Computed values

Zr4GeSb7 in Pm by DFT-r2SCAN (remark: metallic, and in good metals electrons carry most of the heat) -> bulk over shear modulus 1.54, longitudinal sound speed 4.79 km/s, transverse sound speed 2.82 km/s, mean sound speed 3.13 km/s, Debye temperature 325 K, minimum lattice thermal conductivity 0.71 W/(m K)
Th4SiPTe2 in P2/m, No. 10 by r2SCAN+rVV10 -> wavelength (dip in reflectance) 600 nm, reflectance (dip in reflectance) 26 %